Task: estimate the PBE+D3(BJ) result for monoclinic ZrSeTe [C2/m, No. 12].
Answer: formation energy from the elements -1.11 eV/atom

Q: What does PBEsol give for BaAgAs [P63/mmc]?
A: The elastic tensor component C44 is 29.57 GPa, the Poisson's ratio (Hill) is 0.242, the longitudinal sound velocity vl (polycrystalline) is 3.804 km s⁻¹, the transverse elastic wave velocity in the polycrystal is 2.220 km s⁻¹ and the Debye temperature (elastic) is 245.3 K.